Relaxed structures from a DFT study of gaseous Cr(C2H4)(CO)5; name: pentacarbonyl(ethylene)chromium

They can include metastable forms and fragments. An ion may have rearranged or come apart. Learned potentials proposed many of the starting structures.

The neutral form of Cr(C2H4)(CO)5 (7 C, 1 Cr, 4 H and 5 O atoms, singlet), relaxed in ωB97X-D3(BJ):
17
pbc="F F F"
Cr 0.271 -0.262 -0.329
C -0.457 0.733 1.604
C -1.369 1.034 0.611
H 0.291 1.469 1.909
H -0.67 -0.055 2.33
H -1.351 2.01 0.12
H -2.314 0.488 0.543
C 1.285 -1.246 -1.558
O 1.906 -1.848 -2.309
C 1.241 1.329 -0.737
O 1.827 2.276 -0.991
C -0.919 0.093 -1.766
O -1.622 0.294 -2.645
C -0.745 -1.809 0.135
O -1.348 -2.739 0.409
C 1.585 -0.735 0.959
O 2.39 -1.032 1.715

The cation of Cr(C2H4)(CO)5 (7 C, 1 Cr, 4 H and 5 O atoms, charge +1, doublet), relaxed in ωB97X-D3(BJ):
17
pbc="F F F"
Cr 0.266 -0.259 -0.328
C -0.467 0.748 1.63
C -1.38 1.052 0.65
H 0.303 1.469 1.922
H -0.661 -0.057 2.346
H -1.354 2.021 0.141
H -2.318 0.495 0.566
C 1.34 -1.309 -1.656
O 1.944 -1.897 -2.402
C 1.322 1.397 -0.795
O 1.905 2.326 -1.047
C -0.987 0.136 -1.755
O -1.713 0.361 -2.595
C -0.782 -1.922 0.129
O -1.375 -2.841 0.394
C 1.589 -0.722 1.012
O 2.367 -0.998 1.787

The anion of Cr(C2H4)(CO)5 (7 C, 1 Cr, 4 H and 5 O atoms, charge -1, doublet), relaxed in ωB97X-D3(BJ):
17
pbc="F F F"
Cr 0.74 -0.725 -0.745
C -1.843 0.826 1.699
C -1.523 2.12 1.658
H -1.285 0.089 1.105
H -2.667 0.457 2.322
H -0.698 2.477 1.032
H -2.069 2.87 2.243
C 1.99 -1.28 -1.938
O 2.791 -1.638 -2.704
C 1.193 1.094 -0.783
O 1.478 2.219 -0.811
C -0.59 -0.4 -2.028
O -1.399 -0.206 -2.835
C -0.011 -2.414 -0.426
O -0.467 -3.465 -0.241
C 1.834 -0.942 0.766
O 2.526 -1.081 1.685
